First-principles data

## Fe2Pd4Pt3 (space group C2/m, No. 12)
r²SCAN results
volume: 14.6 Å³/atom

## Ti4InBiN2 (space group P-6m2, No. 187)
r²SCAN results
volume: 15.0 Å³/atom

## SrPt2B (space group P6222, No. 180)
r²SCAN results
volume: 17.4 Å³/atom

## Sr5Ca3MnFe7O24 (space group Cm, No. 8)
r2SCAN+U results
volume: 11.1 Å³/atom